Computed values

- tetragonal Mg$_{2}$FeVO$_{6}$ (space group P4/mmm): DFT-PBE magnetic moment 0.24 μB per atom
- orthorhombic FeOF (space group Pmn2$_{1}$), (001) biaxial strain, ε = -2.4%: DFT-PBEsol magnetic moment 0.00 μB per atom
- monoclinic Mn$_{2}$STe (space group Cm): DFT-r2SCAN magnetic moment 0.00 μB per atom
- orthorhombic Fe$_{2}$AgCo (space group Cmmm): DFT-PBEsol magnetic moment 1.75 μB per atom
- Co2SiO4 (space group Fd-3m): DFT-PBE magnetic moment 0.86 μB per atom
- FeCoNi2 (space group Pmm2), -2% biaxial strain in the (001) plane: DFT-PBEsol magnetic moment 1.39 μB per atom
- cubic VO: PBEsol+U magnetic moment 0.00 μB per atom
- IrCo2 (space group Immm), +4.5% biaxial strain in the (010) plane: DFT-PBE magnetic moment 0.00 μB per atom